First-principles data

[PBEsol (partly with r2SCAN force constants) + T-matrix and Boltzmann transport] 4H-SiC (P63mc), interstitial Cu, 4H polytype, charge +1, no free-carrier scattering, 1e20 defects/cm³, 300 K, relaxation-time approximation (remark: the same calculation in r2SCAN missed its lab check on dopants that give free carriers; the defect's scattering is probably a little low; from a small supercell, whose images affect the defect strongly): phonon frequency (below which 50% of the heat is carried) = 2.6 THz, phonon mean free path (below which 50% of the heat is carried) = 1200 nm
[HSE] baddeleyite-type HfO2, (Si(Hf)–H(i)) defect complex, most stable geometry for each charge state (remark: not checked against measurements): transition level above valence band (+1/-1) = 3.46 eV, pressure coefficient of the transition level's height above the valence band (+1/-1) = 13 meV/GPa, pressure coefficient of the transition level's depth below the conduction band (+1/-1) = -13 meV/GPa
[r2SCAN on HSE06 geometries] AlN, point defect Al(N), charge -1, spin 1/2, about Cs symmetry, nucleus: Al with 3 N at 1.87 to 1.91 Å and 1 Al at 2.27 Å, 2.27 Å from the atom with the most spin, mean of 2 alike (remark: the isotropic part lacks core polarization): isotropic ²⁷Al hyperfine coupling a = 225 MHz, axial ²⁷Al hyperfine coupling b (A∥ = a + 2b) = 22.3 MHz
[r2SCAN+rVV10//rev-vdW-DF2] SiI4 adsorbed on Si-terminated ZrSi2(021) (axes c < a < b) (remark: the same calculation in rev-vdW-DF2 missed its lab check on binding energies; some starts fell apart, so it may be short-lived): harmonic free energy of adsorption at 10 Pa (200 °C) = -0.17 eV, harmonic free energy of adsorption at 10 Pa (300 °C) = 0.09 eV, harmonic free energy of adsorption at 10 Pa (400 °C) = 0.35 eV
[GGA-PBEsol] perovskite polymorph of SrTiO3, (111) film at +2% biaxial strain, space group Cc, pseudocubic axes a ≤ b ≤ c, single domain at 0 K and fixed strain (remark: the same calculation in r2SCAN+rVV10 missed its lab check; functionals disagree over twofold along one direction; functionals give different space groups; the cell is polar, so this may be a frozen ferroelectric's response; omits the quantum motion that keeps real SrTiO3 non-polar): mean static permittivity = 134, static permittivity normal to the film = 90.4, static permittivity along a = 90.8, static permittivity along b = 159, static permittivity along c = 152
[scalar-relativistic ωB97M-V] single gas-phase pair of neutral He and Ne atoms, lowest state found, impact parameter b = 0, vs. Ecm (remark: the same calculation in r2SCAN missed its lab check on noble gases' repulsion below 80 eV): distance of closest approach (at 1 eV) = 1.545 Å, distance of closest approach (at 3 eV) = 1.293 Å, distance of closest approach (at 10 eV) = 1.007 Å, distance of closest approach (at 30 eV) = 0.715 Å, distance of closest approach (at 100 eV) = 0.4139 Å, distance of closest approach (at 300 eV) = 0.2607 Å
[LAK + Landauer transport] chlorine impurity at the Σ5 (310)[001] symmetric tilt boundary in fcc rhodium, occupying Rh lattice sites, 1.09 solutes per nm² (remark: the same calculation in r2SCAN missed its lab check on pure metals' clean boundaries; the solute changed the boundary's structure; may not be converged): specific resistance added to the clean boundary's = 0 fΩ m², specific resistance = 0.503 fΩ m², mean electron reflection probability = 54.5 %, Landauer conductance per area = 1.084 ×10¹⁵ S/m²
[r2SCAN+rVV10 with PBEsol's Born charges and ε∞] rutile TiO2 codoped with 1 Al_Ti and 1 Ta_Ti per 8 f.u., lowest-energy arrangement identified, coherent (110) epitaxial film on SnO2, Cm, a ≤ b in the ideal rutile setting, single-domain constant-strain response at 0 K (remark: this method missed its lab check; functionals give different space groups; for one orientation of the dopants; the cell is polar, so this may be a frozen ferroelectric's response; undoped rutile TiO2 comes out much too soft): mean static permittivity = 83.6, static permittivity normal to the film = 76.9, static permittivity along a = 80.9, static permittivity along b = 80.9, static permittivity along c = 89.1
[ωB97M-V/SMD//B3LYP-D4] the aqueous cleavage of the Si-O bond of Si(OH)2-O in the ring Si(OH)2O(SiH2O)4 (a cluster model of SiO2) by HF2⁻, 3 further explicit waters, etchant at 1 mol/L, associative path (remark: this method missed its lab check): Gibbs energy of the product complex relative to the separated reactants (25 °C) = 9.5 kJ/mol
[PBEsol ΔSCF on r2SCAN+rVV10 geometries] bare Si(100), with buckled dimers (p(2×2)), surface Si atom (bonded to 3 Si, and to Al of the adsorbate; 0.1 Å below the adsorbate-free surface's top heavy atom; one of 2 alike) beside reacted AlEt3 (split into C4H10Al (on Si) and C2H5 (on Si)), coverage 0.85 per nm² (remark: its lab check passed, but had no case like this; other products may be lower): core-level Si 2p3/2 binding energy (from the vacuum level of the adsorbate-free surface, calibrated to one measured line) = 103.82 eV, core-level Si 2p3/2 binding-energy shift (relative to the substrate's own line) = -0.52 eV
[HSE06 on r2SCAN geometries] a-InGaZnO (In:Ga:Zn = 5:1:6), Ga atom (neighbours O at 1.78, 1.84, 1.84 and 1.90 Å; nearest metal Zn at 2.82 Å; 3.33 Å from the defect) at interstitial H (charge 0; as H on metal; nearest metals Zn at 1.7 Å, Zn at 1.7 Å, In at 3.0 Å, Ga at 3.3 Å and Zn at 3.7 Å) (remark: a learned potential made the glass; the structure isn't a minimum in HSE06; this form is never the stable one in HSE06): net s spin on the atom (in its PAW sphere) = -0.001 electrons, net p spin on the atom (in its PAW sphere) = -0.002 electrons, net d spin on the atom (in its PAW sphere) = 0.002 electrons
[r²SCAN] a regular C-C bond with added 2 F near the interface of SiO2 on the polar faces of 4H-SiC (model 4), 1.1 Å into the 4H-SiC from interface 1, the Si face, (0001), of 4H-SiC against SiO2 (remark: one site in one model; the passivant doesn't stay bonded at the defect; the defect moves or rebonds away from this site; not checked against measurements): binding energy (positive if bound) relative to 2 free F atoms (charge -1 before and after) = 7.42 eV
[rev-vdW-DF2] the reaction SiF3I* → SiF3* + I* on Si-terminated tetragonal WSi2(112) (remark: this method missed its lab check): activation barrier from the adsorbed reactant = 0.28 eV, energy of the transition state relative to the gas-phase reactant = -0.10 eV
[r²SCAN] InGaZnO4 (amorphous, low density, 5.53 g/cm³), In atom (bonded to 5 O; 3.87 Å from the defect) at an O vacancy (charge 0; the missing O was bonded to 3 In; nearest metals In at 1.8 Å, In at 2.3 Å, In at 2.3 Å, Ga at 3.6 Å and Zn at 3.6 Å) (remark: not checked against measurements; a learned potential made the glass; with the core hole its sign may differ): initial-state In 1s binding-energy shift (relative to its element's mean in the defect-free film) = 0.09 eV, initial-state In 1s binding-energy shift (relative to the same atom without the defect) = 0.06 eV
[rev-vdW-DF2] cubic ScB12 (remark: not checked against measurements): harmonic free energy of formation at 200 °C = -0.241 eV/atom, harmonic free energy of formation at 300 °C = -0.243 eV/atom, harmonic free energy of formation at 400 °C = -0.245 eV/atom
[HSE] near-interfacial oxygen vacancy in the Al2O3/GaN(0001) system, interface 2 between GaN (N face, (000-1)) and amorphous Al2O3, 1.7 Å into the Al2O3, 3 Al nearest neighbours (remark: one site in one model; this method missed its lab check): isotropic Al-27 hyperfine coupling of the atom with the most spin (charge state +1) = 299.0 MHz
[ωB97M-V//ωB97X-D3(BJ)] gas-phase ion-pair formation e⁻ + GaMe2(AsH3) → GaMe2⁻ + AsH3⁺ + e⁻ (remark: not checked against measurements): thermochemical threshold energy at 0 K = 8.89 eV
[r2SCAN-D4/SMD//B3LYP-D4 with 12 explicit outer waters] the aqueous equilibrium [In(H2O)6]³⁺ + C4H5NO4²⁻ ⇌ [In(C4H5NO4)(H2O)4]⁺ + 2 H2O, ligand, in any protonation state: iminodiacetate (remark: the same calculation in ωB97M-V/SMD missed its lab check; the method's mean absolute error on like measurements is 1.9 log units; a structure keeps a stray imaginary mode): log10 of the binding constant at 25 °C = 17.8
[rev-vdW-DF2] SiF3_ad on the Si termination of tetragonal MoSi2(112) already bearing F adatoms at an areal density of 14.5 nm⁻², slab cell with a surface area of 1.24 nm² (remark: the surface itself rearranges; the layer rearranges into a higher form than its reference, and a lower one may exist; an adsorbed state may be short-lived; the layer has a lower arrangement that the search missed; may include a further rebuilding of the surface): shortest bond from adsorbate Si to surface Si = 2.39 Å, longest F-Si bond length within the adsorbate = 1.59 Å
[LC-ωPBE-D3(BJ)/SMD//B3LYP-D4] the aqueous cleavage of the Si-O bond of Si(OSiH3)3-OH (a cluster model of SiO2) by H2O2 (keeping its O-O bond), 3 further explicit waters, etchant at 1 mol/L, associative path (remark: this method missed its lab check; the change with temperature is unreliable): log10 of the Eyring rate per bond in s⁻¹ (80 °C, 1 mol/L of etchant) = -1.8
[rev-vdW-DF2] CH3OH on Ni(111) (remark: this method missed its lab check): adsorption energy (negative if bound) = -0.58 eV, formation energy (against CH4(g), H2O(g) and H2(g)) = 0.60 eV
[CCSD(T)//ωB97X-D3(BJ)] reaction of PtCl2(CO)2 with Si2H6 to form Pt(SiH3)Cl(CO)2 and SiH3Cl in the gas phase (remark: not checked against measurements; a far lower saddle may exist; its basis overbinds saddles with such heavy atoms, so the barrier is probably too low): transition-state enthalpy at 298 K (relative to the separated reactants, singlet path, step 2 of 2) = 19.6 kJ/mol
[optB88-vdW//rev-vdW-DF2] breakup of surface-bound SiI3OC(CH3)(CHC(CH3)(O)) into surface-bound acac and SiI3 fragments on the IrSi(011) slab terminated by silicon (bulk cell edges b < a < c), acac: acetylacetonate (remark: the same calculation in rev-vdW-DF2 missed its lab check; a lower, chelated state may have been missed; only an estimate, as no saddle converged; further bonds break past the saddle): activation barrier from the adsorbed reactant = 0.82 eV
[ωB97M-V//ωB97X-D3(BJ)] gaseous Ta(NtBu)(NMe2)3, name: (tert-butylimido)tris(dimethylamido)tantalum (remark: not checked against measurements; the ion is at best metastable): adiabatic electron affinity = -0.32 eV, anion vertical detachment energy = 0.70 eV